DFT results

When Zn on La's site in hexagonal La2O3 (P-3m1) (net spin 2 μB at charge +1 and 1 μB at charge 0) is calculated with hybrid DFT (HSE06) (remark: the same atoms are lower as another defect), the ΔQ in the one-dimensional configuration coordinate diagram (+1/0) is 3.72 amu^½ Å and the largest single-atom relaxation between charge states +1 and 0 is 0.21 angstrom.
We ran DFT (r2SCAN) on the Be$_{Al}$–Va$_{Al}$ complex in wurtzite AlN (spin state with total moment 0 μB for defect charge -2 and 1 μB for defect charge -3) (remark: the spin is unsure; may be a broken-symmetry spin state; the pair isn't bound at some charges) and found that its ΔQ in the one-dimensional configuration coordinate diagram (-2/-3) is 1.16 amu^½ Å and its largest single-atom relaxation between charge states -2 and -3 is 0.13 angstrom.
We ran HISS on the As$_{Si}$–Va$_{O}$ complex in alpha-quartz SiO$_2$ (P3$_2$21) (total magnetic moment 0 μB for q = +1 and 1 μB for q = 0, metastable configuration at q = +1) and found that its ΔQ in the one-dimensional configuration coordinate diagram (+1/0) is 7.00 amu^½ Å and its largest single-atom relaxation between charge states +1 and 0 is 0.58 angstrom.
When the point defect N$_{O}$ in InGaZnO$_4$ (P2/m) (ordered cations, at the O site with nearest neighbours 3 In + 1 Zn (d$_{avg}$ = 2.12 Å), spin moment 0 μB in the +5 charge state and 1 μB in the +4 charge state) is calculated with hybrid DFT (HSE06) (remark: it has rearranged away from the named sites; an unsure charge correction), the ΔQ in the one-dimensional configuration coordinate diagram (+5/+4) is 3.57 amu^½ Å and the largest single-atom relaxation between charge states +5 and +4 is 0.16 angstrom.
When the point defect Va$_{C}$ in diamond (C) (spin state with total moment 3 μB for defect charge -1 and 2 μB for defect charge -2) is calculated with DD-r2SCAN, the ΔQ in the one-dimensional configuration coordinate diagram (-1/-2) is 0.36 amu^½ Å and the largest single-atom relaxation between charge states -1 and -2 is 0.03 angstrom.
When C on Si's site next to interstitial H in diamond cubic Si (Fd-3m) (net spin 0 μB at charge +1 and 1 μB at charge 0) is calculated with DFT (r2SCAN) (remark: one charge would lose its carrier to a band), the ΔQ in the one-dimensional configuration coordinate diagram (+1/0) is 0.91 amu^½ Å and the largest single-atom relaxation between charge states +1 and 0 is 0.09 angstrom.
We ran hybrid DFT (HSE06) on the Si$_{Ga}$–Va$_{N}$ complex in wurtzite GaN (P6$_3$mc) (spin state with total moment 0 μB for defect charge +2 and 1 μB for defect charge +1) (remark: the pair isn't bound at some charges) and found that its ΔQ in the one-dimensional configuration coordinate diagram (+2/+1) is 2.52 amu^½ Å and its largest single-atom relaxation between charge states +2 and +1 is 0.14 angstrom.
When the point defect C$_{O}$ in monoclinic HfO$_2$ (4-coordinate O site, mean O–Hf bond length 2.20 Å, spin-only moments 1 μB (charge -1) and 0 μB (charge -2)) is calculated with DD-r2SCAN (remark: one charge is never the lowest (negative U)), the ΔQ in the one-dimensional configuration coordinate diagram (-1/-2) is 2.49 amu^½ Å and the largest single-atom relaxation between charge states -1 and -2 is 0.10 angstrom.